1. lithium aluminium chloride (LiAlCl4) [No. 88]: time-dependent LDA main EELS peak energy (TDDFT) 19.8 eV